DFT results

We ran r²SCAN ΔSCF on r²SCAN+rVV10 geometries on a C atom (in C6MoO5; bonded to O and Mo; C-O 1.18 Å, C-Mo 2.02 Å) of reacted Mo(CO)6 (split into C6MoO5 (on Si and Ti) and O (on Si and Ti)) on clean C54-TiSi2(001) slab (coverage 0.64 per nm²) (remark: not checked against measurements; the thin slab distorts; the surface is metastable, as it has a lower form; other products may be lower) and found that its C 1s core-level shift (work function of the adsorbate-free surface added) with respect to C bound to O and Mo in gaseous molybdenum hexacarbonyl is -3.34 eV, its initial-state part of the C 1s shift (relative to C bonded to O and Mo in gaseous hexacarbonylmolybdenum, after adding the adsorbate-free surface's work function) is -0.28 eV and its final-state (screening) part of the C 1s shift (relative to C bonded to O and Mo in gaseous hexacarbonylmolybdenum, after adding the adsorbate-free surface's work function) is -3.06 eV. When an O atom (bonded to 2 In and 2 Zn at 1.88 to 2.48 Å) in In-Ga-Zn oxide (amorphous, 3:2:1 metal atomic ratio) (defect-free, quenched sample 5) is calculated with r²SCAN with semicore states (remark: such values missed their lab check; a learned potential made the glass; the sign means little, as η is near 1), the electric quadrupole coupling constant C_Q of the O-17 nucleus is -1.47 MHz. When an interstitial nickel atom (Ni_i) in sapphire (Al2O3) (net spin 2 μB at charge +2 and 1 μB at charge +1) is calculated with HISS (remark: such barriers missed their lab check, and real ones can be far lower), the Marcus-theory energy barrier to electron capture, initial charge +2 is 1.17 eV, the classical hole capture barrier at charge +1 from the configuration coordinate diagram is 2.09 eV and the Marcus barrier height for hole trapping at the defect with charge +1 is 1.88 eV. When P diffusion along the (20-21)[1-210] symmetric tilt grain boundary in hcp Ru is calculated with RPBE (remark: the same calculation in r2SCAN missed its lab check), the Q along [1-210] (formation + migration) is 2.36 eV, the Q along [10-1-4] (formation + migration) is 3.90 eV, the activation energy in the easiest direction minus the bulk value is -0.99 eV and the activation energy in the easiest direction minus the bulk value, plus the segregation energy is -2.27 eV. We ran transition-state theory with Eckart tunneling on r²SCAN-D4//ωB97X-D3(BJ) on gas-phase ligand exchange between SnCl4 and SiF4 to form SnCl3F and SiClF3 (remark: not checked against measurements) and found that its log10 of the high-pressure-limit rate constant (cm³ molecule⁻¹ s⁻¹) at 100 °C is -30.5, its log10 of the high-pressure-limit rate constant (cm³ molecule⁻¹ s⁻¹) at 200 °C is -27.0, its log10 of the high-pressure-limit rate constant (cm³ molecule⁻¹ s⁻¹) at 300 °C is -24.7 and its log10 of the high-pressure-limit rate constant (cm³ molecule⁻¹ s⁻¹) at 400 °C is -23.1. When polar o-HfO2 with 6.25% of the cations replaced by Sc and 1.56% of the O sites left vacant as compensation (clamped to the polar phase's (001) plane at -1% biaxial strain, in its own lowest orientation, one quasi-random Hf30Sc2O63 cell) is calculated with r²SCAN+rVV10 (remark: not checked against measurements), the shortest lattice parameter of the pseudocubic cell is 4.969 Å, the intermediate pseudocubic lattice constant is 5.088 Å and the pseudocubic long-axis length is 5.172 Å. We ran rev-vdW-DF2 on the transition state for inward diffusion of N at Ti5Si3(0001) with mixed Si/Ti termination (2.1 N atoms/nm², between its most stable site up to 2.15 Å deep and that 2.15 to 4.3 Å deep) and found that its frequency ν of the softer of the two N vibrations perpendicular to the diffusion path, host held fixed is 394 cm⁻¹ and its ν⊥(N) (higher of two modes perpendicular to the path, fixed host) is 708 cm⁻¹. When a Zn atom (bonded to 4 O; 3.50 Å from the defect) at an O vacancy (charge 0; the missing O was bonded to 3 In; nearest metals In at 1.9 Å, In at 1.9 Å, In at 2.3 Å, Zn at 3.5 Å and Zn at 3.5 Å) in In-Ga-Zn oxide (amorphous, 3:1:2 metal atomic ratio) is calculated with r2SCAN meta-GGA (remark: not checked against measurements; a learned potential made the glass; with the core hole its sign may differ), the initial-state ΔBE(Zn 1s) vs. the Zn mean in the defect-free film is 0.23 eV and the Zn 1s binding energy shift in the initial-state approximation, relative to the same atom without the defect is -0.06 eV.